Simulation summary

TiNbRu2 (110) (Fm-3m), slab thickness = 8.7 Å; LDA; work function Φ 4.73 eV
C40 VSi2 (0001), slab thickness = 10.6 Å; MACE-MPA-0 (machine-learned potential); surface energy 1.94 J/m2
α-MoO3, two-dimensional structure, 2 layers thick; rev-vdW-DF2; mean nearest-neighbour (NN) spacing 1.769 Å; geometric thickness (center to center of the outermost atoms) 13.50 Å; mean spacing of neighbouring layers 7.196 Å
BN, (110) film, about 9 Å thick, with Al for the outermost B; PBE; calculated energy band gap 0.18 eV
nickeline (NiAs) (P63/mmc), (11-20) surface, 5.4 Å film; PET-OMat-S (machine-learned potential); surface energy 0.99 J/m2
GaScAl2B2N6 (Cm); PET-OMAD-S (machine-learned potential); max. Γ phonon freq. (computed cell) 1324 cm-1
MoSeTe (P2_1/m), two-dimensional structure, 1-layer; PBE+D3(BJ); density of electronic states g(E) within roughly 0.2 eV on either side of the Fermi level 0.327 states/eV per atom
C54 TiSi2, neutral point defect Vac_Si, supercell of 36 atoms, under silicon-rich conditions; r2SCAN (remark: doubtful: it includes the strain energy of another functional's geometry); formation enthalpy 2.38 eV